First-principles data

DFT-r2SCAN run on ordered Zr0.5Ti0.5B2 in P6/mmm finished: average DOS within approximately ±0.2 eV of the Fermi level = 0.120 states/eV per atom
optB88-vdW run on La1 Mg1 Sn1 (100) in P4/nmm, d_slab = 13.8 Å finished: average DOS within approximately ±0.2 eV of the Fermi level = 0.959 states/eV per atom
DFT-HSE06 run on Pd1 Zn5 (010) in Cmmm, d_slab = 5.8 Å (remark: doubtful) finished: average DOS within approximately ±0.2 eV of the Fermi level = 0.319 states/eV per atom
r2SCAN+SOC run on Pd3Se in Cmcm, (110) surface, 4.5 Å film finished: average DOS within approximately ±0.2 eV of the Fermi level = 0.907 states/eV per atom
DFT-HSE06 run on IrSn4, (100) film, about 13 Å thick, with Pb for the outermost Sn (remark: doubtful) finished: average DOS within approximately ±0.2 eV of the Fermi level = 0.456 states/eV per atom
MS-B86bl run on N3 O2 Zr8 (110) in C2/m, d_slab = 11.0 Å finished: average DOS within approximately ±0.2 eV of the Fermi level = 0.596 states/eV per atom
DFT-PBEsol run on Cr3Al4 in I4/mmm finished: average DOS within approximately ±0.2 eV of the Fermi level = 0.486 states/eV per atom, spin polarization ratio near the Fermi energy = -14.90 %, Voigt–Reuss–Hill shear modulus = 97.88 GPa, Hill-averaged Young's modulus = 240.8 GPa, elastic modulus C11 = 267.4 GPa, elastic modulus C12 = 94.17 GPa
DFT-r2SCAN run on Cr1 Rh5 (010) in Cmmm, d_slab = 22.4 Å finished: average DOS within approximately ±0.2 eV of the Fermi level = 1.057 states/eV per atom, spin polarization ratio near the Fermi energy = 25.60 %, highest spin moment of any atom = 2.698 Bohr magnetons
HSEsol+SOC run on Nb1 Rh3 Ti2 (110) in P4/mmm, d_slab = 6.2 Å finished: average DOS within approximately ±0.2 eV of the Fermi level = 0.510 states/eV per atom
DFT-HSE06 run on Cu1 Li2 Sn2, thin film exposing the (001) face, thickness: approx. 10 Å finished: average DOS within approximately ±0.2 eV of the Fermi level = 0.436 states/eV per atom
DFT (LDA) run on Au1 Cu1 Pt4 (101) in P4/mmm, d_slab = 10.7 Å finished: average DOS within approximately ±0.2 eV of the Fermi level = 1.192 states/eV per atom
DFT-PBEsol run on Ni4 Pd4 Pt1 (110) in I4/mmm, d_slab = 11.3 Å finished: average DOS within approximately ±0.2 eV of the Fermi level = 1.558 states/eV per atom, spin polarization ratio near the Fermi energy = -67.15 %, highest spin moment of any atom = 0.875 Bohr magnetons
DFT-PBEsol run on Au6 Cr1 Pd2 (001) in C2/m, d_slab = 18.2 Å (remark: not the ground state) finished: average DOS within approximately ±0.2 eV of the Fermi level = 0.536 states/eV per atom, spin polarization ratio near the Fermi energy = 36.30 %, highest spin moment of any atom = 3.448 Bohr magnetons
HSE06+D3(BJ) run on Nb1 S10 W4 in Cm, atomically thin sheet, 1 layer thick finished: average DOS within approximately ±0.2 eV of the Fermi level = 0.169 states/eV per atom
DFT-PBEsol run on Pd1 Yb1 Zn1 (001) in Pnma, d_slab = 15.6 Å (remark: doubtful: the average over energy may be far from the value at the Fermi level itself, and can even change the other way) finished: average DOS within approximately ±0.2 eV of the Fermi level = 2.438 states/eV per atom
DFT-PBEsol run on Co6 Fe1 Pd1 (11-20) in P3m1, d_slab = 3.8 Å finished: average DOS within approximately ±0.2 eV of the Fermi level = 1.216 states/eV per atom, spin polarization ratio near the Fermi energy = -67.34 %, highest spin moment of any atom = 2.942 Bohr magnetons
rev-vdW-DF2 run on Ca1 La2 Zn1 (110) in P4mm, d_slab = 12.9 Å finished: average DOS within approximately ±0.2 eV of the Fermi level = 1.138 states/eV per atom
DFT-r2SCAN run on Ir3 Ru1 (11-20) in R-3m, d_slab = 12.1 Å finished: average DOS within approximately ±0.2 eV of the Fermi level = 1.186 states/eV per atom
DFT-PBEsol run on Pt1 Zn3 (100) in I4/mmm, d_slab = 7.5 Å (remark: doubtful) finished: average DOS within approximately ±0.2 eV of the Fermi level = 0.254 states/eV per atom
r2SCAN+SOC run on Ag2 Pt3 in R-3m finished: average DOS within approximately ±0.2 eV of the Fermi level = 0.714 states/eV per atom
DFT-r2SCAN run on Ga1 La3 Zn2 (100) in Cmmm, d_slab = 10.5 Å finished: average DOS within approximately ±0.2 eV of the Fermi level = 0.794 states/eV per atom
DFT-HSE06 run on Au3 In1 Sc4 (11-20) in R-3m, d_slab = 9.6 Å finished: average DOS within approximately ±0.2 eV of the Fermi level = 0.441 states/eV per atom
DFT-r2SCAN run on Pd4 Sc1 Sn2 Y1 (11-20) in R-3m, d_slab = 11.6 Å finished: average DOS within approximately ±0.2 eV of the Fermi level = 0.466 states/eV per atom
r2SCAN+rVV10 run on Ca1 N1 Ni1 P1 in P4/nmm finished: average DOS within approximately ±0.2 eV of the Fermi level = 0.376 states/eV per atom
DFT-HSE06 run on Ge2 Hf1 (110) in Cmcm, d_slab = 11.0 Å (remark: doubtful) finished: average DOS within approximately ±0.2 eV of the Fermi level = 0.254 states/eV per atom
DFT-r2SCAN run on Co3 Nb2 Ru1 (10-10) in P63/mmc, d_slab = 12.4 Å finished: average DOS within approximately ±0.2 eV of the Fermi level = 1.054 states/eV per atom, spin polarization ratio near the Fermi energy = -15.98 %, highest spin moment of any atom = 1.802 Bohr magnetons
DFT-r2SCAN run on Co5 Rh4 in I4/mmm finished: average DOS within approximately ±0.2 eV of the Fermi level = 0.911 states/eV per atom, spin polarization ratio near the Fermi energy = -37.11 %, highest spin moment of any atom = 2.108 Bohr magnetons
DFT-r2SCAN run on B1 Pt2 Rh1 in Pmmn finished: average DOS within approximately ±0.2 eV of the Fermi level = 0.626 states/eV per atom
vdW-DF2 run on Co4 Pd1 Sc5 (110) in P4/mmm, d_slab = 8.7 Å finished: average DOS within approximately ±0.2 eV of the Fermi level = 0.915 states/eV per atom
AM05 run on Bi1 Pd3 (100) in Pmma, d_slab = 21.1 Å finished: average DOS within approximately ±0.2 eV of the Fermi level = 0.484 states/eV per atom
DFT-PBEsol run on Nb4Mo in I4/m finished: average DOS within approximately ±0.2 eV of the Fermi level = 1.118 states/eV per atom, Voigt–Reuss–Hill shear modulus = 40.51 GPa, Hill-averaged Young's modulus = 113.8 GPa, elastic modulus C11 = 263.1 GPa, elastic modulus C12 = 171.2 GPa, elastic modulus C13 = 154.0 GPa
DFT-PBEsol run on Ba8 Mg1 (110) in I4/mmm, d_slab = 10.1 Å finished: average DOS within approximately ±0.2 eV of the Fermi level = 2.005 states/eV per atom